compound  space group  system  functional  remark  result
gaseous Co(CO)2(NO)(py)⁺  -  doublet, cation of: dicarbonyl(nitrosyl)(pyridine)cobalt  ωB97X-D3(BJ)  -  Hirshfeld charge on the Co atom 0.19 e; least positive Hirshfeld charge on one carbonyl ligand 0.16 e; most positive Hirshfeld charge on one carbonyl ligand 0.17 e; Hirshfeld charge on the nitrosyl ligand 0.12 e; Hirshfeld charge on the pyridine ligand 0.37 e; Hirshfeld spin population on the Co atom 1.76
wurtzite GaN  P63mc  Mn on Ga's site next to a vacancy of N, net spin 5 μB at charge 0 and 4 μB at charge -1  r2SCAN  such energies were too low in their lab check  vertical photoionization energy (electron release from charge -1) 0.73 eV; vertical emission energy if radiative (hole capture at charge -1) 1.63 eV
OH-terminated α-Al₂O₃(0001) with 15.3 bridging OH nm⁻²  -  band of the bend of OH bonded to two Al (mixed with the bend of OH bonded to two Al and Zn; the 4th highest in wavenumber of 4 such; one mode per cell) at the reacting site after the step O-SiMe3* + ZnEt2 → O-ZnEt* + SiMe3Et (earlier: SiMe3(NMe2) binds at O-H and loses NMe2 as HNMe2), 1.4 nm² cell  PBEsol  not checked against measurements; another conformer than in r2SCAN+rVV10; the product may have lower forms; less sure, as it couples to atoms that were held; rough, from few k-points  infrared intensity (per cell, summed over both in-plane directions) 180 km/mol
rearranged bare-surface C54-TiSi₂(001) with 15.3 N atoms per nm² adsorbed  -  removal of one surface atom as Ti(g), 1.57 nm² cell  rev-vdW-DF2//r²SCAN+rVV10  not checked against measurements; a rebuilt layer, which a real surface needn't reach; an upper bound  removal energy (at the easiest site found, with any ligands taken from the surface) 7.97 eV
the gas-phase dissociative ionization e⁻ + GeCl3(NMe2) → GeCl3⁺ + NMe2 + 2 e⁻  -  -  CCSD(T)//ωB97X-D3(BJ)  not checked against measurements  thermochemical threshold energy at 0 K 11.69 eV
single N atom inserted into amorphous Ta₇₅Si₂₅  -  mean over cells, no tunneling  r²SCAN + harmonic transition-state theory  not checked against measurements; the glass itself settled at a site, which makes this unsure; a most stable site has a host atom moved to another place, and a lower one may have been missed; for H in metallic glasses such barriers are mostly above the measured ones; a learned potential made the glass; may be off by several orders of magnitude  log10 of the diffusivity in m²/s (25 °C) -49.7; log10 of the diffusivity in m²/s (100 °C) -41.0; log10 of the diffusivity in m²/s (400 °C) -25.6
α-cristobalite SiO2(101) with 4.9 single silanols per nm²  -  band of the O-H stretch of hydrogen-bonded OH bonded to Si (the lower in wavenumber of 2 such; one mode per cell) at the reacting site after the step O-H* + SiMe3(OEt) → O-SiMe2(OEt)* + CH4, 1.6 nm² cell  rev-vdW-DF2  the product may have lower forms  mean length of the stretching bonds 0.991 Å
unpassivated GaSb(110) surface  -  etch step *SbH2 + *SbH → *Sb + SbH3(g) (SbH3 forming from SbH2 and a neighbouring SbH; once the site has reacted with 3 HBr), 1.58 nm² cell  HSE06-D3(BJ)//r²SCAN+rVV10  not checked against measurements; a better way to the gas may need less; a higher saddle may lie on the way; includes a rearrangement after desorption; other bonds change too; the initial surface may have a lower form; the path doesn't form the gaseous product  overall barrier (largest rise from any state to a later one, desorption included) 2.31 eV